First-principles data

| Compound | Symmetry | Case | Functional | Lowest optical phonon at the zone centre (negative if imaginary) [cm⁻¹] |
|---|---|---|---|---|
| tetragonal VRu2Zn intermetallic | P4/mmm | -0.5% strain applied along the [110] axis | HSE03 | 97.26 |